Computed values

Calculations on I4/mmm Cs2HgO2(110) on P63mc ZnO(11-20) with r2SCAN+rVV10 with HSE06 band edges yield a valence band offset (film relative to the substrate) of 0.156 eV and a conduction band offset (film relative to the substrate) of 1.04 eV.
Calculations on rhombohedral CuAlO2(01-12) with a GaAs(110) overlayer with r2SCAN+rVV10 with HSE06 band edges yield a valence band offset (film relative to the substrate) of 1.07 eV and a conduction band offset (film relative to the substrate) of -1.12 eV.
With r2SCAN+rVV10 with HSE06 band edges, we obtain for ZrMo2O8(20-1) with a cubic ZnS(111)A overlayer a valence band offset (film relative to the substrate) of 2.04 eV and a conduction band offset (film relative to the substrate) of 1.11 eV.
Calculations on OsAl2(001) with a ZrS2(0001) overlayer with r2SCAN+rVV10 with HSE06 band edges yield a valence band offset (film relative to the substrate) of -0.860 eV and a conduction band offset (film relative to the substrate) of -0.223 eV.
With r2SCAN+rVV10 with HSE06 band edges, we obtain for R-3m NaYS2(0001) on I4/mmm Ba4As2O(001), fit 2 a valence band offset (film relative to the substrate) of -2.59 eV and a conduction band offset (film relative to the substrate) of -0.542 eV.
Calculations on BaSnO3(110) with a CuGaSe2(101) overlayer with r2SCAN+rVV10 with HSE06 band edges yield a valence band offset (film relative to the substrate) of 2.48 eV and a conduction band offset (film relative to the substrate) of 1.26 eV.
With r2SCAN+rVV10 with HSE06 band edges, we obtain for P42/nmc ZrO2(001) on Cmcm DyCl3(001) (remark: 4f levels left out) a valence band offset (film relative to the substrate) of -0.657 eV and a conduction band offset (film relative to the substrate) of 0.251 eV.
With r2SCAN+rVV10 with HSE06 band edges, we obtain for Pna21 BeSiN2(010) on P63mc ZnO(10-10) a valence band offset (film relative to the substrate) of -0.209 eV and a conduction band offset (film relative to the substrate) of 3.77 eV.
Calculations on ZnO(10-10) with a SrAu2O4(100) overlayer with r2SCAN+rVV10 with HSE06 band edges yield a valence band offset (film relative to the substrate) of -0.209 eV and a conduction band offset (film relative to the substrate) of 0.398 eV.
Calculations on Ta3N5(110) with a ScAl3N4(010) [wurtzite (11-20)] overlayer with r2SCAN+rVV10 with HSE06 band edges yield a valence band offset (film relative to the substrate) of -0.369 eV and a conduction band offset (film relative to the substrate) of 2.44 eV.
Calculations on GaP(100) with a LaSF(001) overlayer, lattice match 2 with r2SCAN+rVV10 with HSE06 band edges yield a valence band offset (film relative to the substrate) of -2.07 eV and a conduction band offset (film relative to the substrate) of -1.93 eV.
With r2SCAN+rVV10 with HSE06 band edges, we obtain for F-43m GaAs(110) on F-43m SiGe(110), fit 2 a valence band offset (film relative to the substrate) of -0.292 eV and a conduction band offset (film relative to the substrate) of 0.00533 eV.